Calculated properties

Crystal & Theory & Ideal work of separation [J m⁻²] & Minimum atom–atom distance between film and substrate [angstrom] & Dipole-induced potential shift at the interface [eV] \\
\hline
C2/m Gd3BiO3(100) on Im-3 IrP3(110) & r²SCAN+rVV10 & 1.63 & 2.00 & -1.12 \\
AgCoO$_{2}$(10$\bar{1}$0)/InP(110) junction & r²SCAN+rVV10 & 1.02 & 2.16 & 0.184 \\